First-principles data

| compound | symmetry | system | theory | temperature of its mean structure's first change of symmetry in dynamics under a potential corrected by DFT [K] |
|---|---|---|---|---|
| LaPrN2 | P3m1 | temperature: 1200 | PET-OMat corrected by r2SCAN, by heating in classical dynamics | 562 |
| PrAcN2 | Pna21 | temperature: 1200 | PET-OMat corrected by r2SCAN, by heating in classical dynamics | 712 |
| SrBeSiO4 | P63 | temperature: 1200 | PET-MAD corrected by r2SCAN, by heating in classical dynamics | 488 |
| SmVO4 (samarium vanadate) | P6222 | temperature: 1200 | PET-OMat corrected by r2SCAN, by heating in classical dynamics | 788 |
| BaHfSiO5 | C2/c | temperature: 1200 | PET-MAD corrected by r2SCAN, by heating in classical dynamics | 112 |
| LiGaSi2O6 | Pma2 | temperature: 1200 | PET-MAD corrected by r2SCAN, by heating in classical dynamics | 188 |